PBEsol+SOC run on HfGe (Fm-3m) finished: electronic density of states near the Fermi level (within about 0.2 eV) = 0.221 states/eV per atom, mean Fermi speed = 4.201 10⁵ m/s
DFT (LDA) run on In5GaTe4 (C2/m) finished: E_f = -0.2 eV per atom
DFT-PBEsol run on tetragonal CaAg₂TiS₄ (I4̄, tetragonal) finished: computed smallest direct gap = 1.697 eV
PBE0 run on gurimite (barium orthovanadate), -0.75% uniaxial strain along [1-100] finished: computed energy band gap = 6.1 eV; vs experiment: unstrained Ba3V2O8 (rhombohedral, R-3m): optical gap = 4.0 eV (fundamental absorption boundary, optical absorption)